| Formula | Space group | Functional | ΔHf [eV/atom] |
|---|---|---|---|
| WSe₄ | P4/mcc | SG4 | -0.22 |